{"compound": "Cs2SrCdCl6", "space_group": "Fm-3m", "method": "DFT-HSE06", "calculated band gap [eV]": 5.56}
{"compound": "Nb4S3Se5", "space_group": "P3m1", "system": "+1.2% uniaxial strain along [1-100]", "method": "HISS", "calculated band gap [eV]": 0.00}
{"compound": "CdKNaTe2", "space_group": "I-4m2", "method": "vdW-DF3-opt1", "calculated band gap [eV]": 0.91}
{"compound": "PdAu2Sn4", "space_group": "R-3m", "system": "+1% uniaxial strain along [0001]", "method": "DFT (LDA)", "calculated band gap [eV]": 0.00}
{"compound": "BaCu2Rh", "space_group": "R3m", "method": "DFT-HSE06", "calculated band gap [eV]": 0.00}
{"compound": "BaCaSr2Te4", "space_group": "Cmmm", "method": "DFT-r2SCAN", "calculated band gap [eV]": 2.00}
{"compound": "AuCuZr", "space_group": "I4mm", "method": "DFT-r2SCAN", "calculated band gap [eV]": 0.00}
{"compound": "Sr2MnTeO6", "space_group": "I4/m", "method": "PBEsol+DMFT", "remark": "not the ground state", "calculated band gap [eV]": 2.17}
{"compound": "HgMgC4N4S4", "space_group": "I-4", "method": "r2SCAN+SOC", "calculated band gap [eV]": 2.89}
{"compound": "rhombohedral perovskite GaLaO3", "system": "uniaxial ε_[0001] = -3%, ε_⊥ = 0", "measured": "unstrained GaLaO3 (orthorhombic perovskite, Pnma): band gap 4.4 eV", "method": "DFT-r2SCAN", "calculated band gap [eV]": 4.64}
{"compound": "MgSiO3", "space_group": "R3c", "measured": "MgSiO3 (enstatite, Pbca): band gap 8.8 eV (300 K, normal-incidence specular reflectance)", "method": "DFT-HSE06", "calculated band gap [eV]": 7.50}
{"compound": "Hf3N", "space_group": "R-3c", "method": "r2SCAN+SOC", "calculated band gap [eV]": 0.00}
{"compound": "AsGa4NP2", "space_group": "Cm", "method": "DFT-r2SCAN", "calculated band gap [eV]": 0.00}
{"compound": "C2HfNTi2", "space_group": "P3m1", "method": "SCAN", "calculated band gap [eV]": 0.00}
{"compound": "Be2MgS5Zn2", "space_group": "R3m", "method": "TASK", "calculated band gap [eV]": 4.26}
{"compound": "Ta2VMoGa2", "space_group": "P-4m2", "method": "DFT (LDA)", "calculated band gap [eV]": 0.00}
{"compound": "Sb2Se3", "space_group": "P-3m1", "measured": "Sb2Se3 (Pnma): band gap 1.2 eV (300 K)", "method": "HSE06+D3", "calculated band gap [eV]": 0.57}
{"compound": "AlCdSbSe", "space_group": "R3m", "method": "M06-2X", "calculated band gap [eV]": 3.33}
{"compound": "AlAsInP", "space_group": "R3m", "system": "biaxial ε_∥ = +3%, (0001) plane", "method": "DFT-r2SCAN", "calculated band gap [eV]": 1.32}
{"compound": "S4Se6SiSn4", "space_group": "P3m1", "method": "rVV10", "calculated band gap [eV]": 0.26}
{"compound": "rocksalt CTa", "space_group": "Fm-3m", "system": "+4.5% axial strain in the [110] direction", "method": "r2SCAN+SOC", "calculated band gap [eV]": 0.00}
{"compound": "Mg3Zr2", "space_group": "R-3m", "system": "+3% biaxial strain in the (0001) plane, other dimensions held", "method": "OFR2", "calculated band gap [eV]": 0.00}
{"compound": "BiCa2Sb2", "space_group": "Immm", "method": "rev-vdW-DF2", "calculated band gap [eV]": 0.00}
{"compound": "Hg3K3Rb3Se2Te", "space_group": "Imm2", "method": "DD-RSH-CAM", "calculated band gap [eV]": 2.84}
{"compound": "Au2BaGaGe", "space_group": "I-4m2", "system": "biaxial ε_∥ = -2.25%, (110) plane", "method": "DFT-HSE06", "calculated band gap [eV]": 0.00}
{"compound": "F2NbO8TaZr2", "space_group": "P2", "method": "DFT (LDA)", "calculated band gap [eV]": 3.16}
{"compound": "Mo4NbW", "space_group": "P3m1", "method": "DFT-PBEsol", "calculated band gap [eV]": 0.00}
{"compound": "Ca2N2S", "space_group": "C2/c", "system": "+1.6% axial strain in the [010] direction", "method": "DFT-HSE06", "remark": "doubtful", "calculated band gap [eV]": 0.21}
{"compound": "BiSb3SeTe5", "space_group": "R3m", "method": "B3LYP", "calculated band gap [eV]": 0.80}
{"compound": "PdTa2S4Se2", "space_group": "C2/m", "method": "HSE06+D3(BJ)", "calculated band gap [eV]": 0.00}
{"compound": "Au4Cu2Ga", "space_group": "I4/mmm", "method": "DFT-PBEsol", "calculated band gap [eV]": 0.00}
{"compound": "CaS2Sn", "space_group": "P4/mmm", "system": "biaxial ε_∥ = -1.5%, (001) plane", "method": "DFT-PBEsol", "calculated band gap [eV]": 0.00}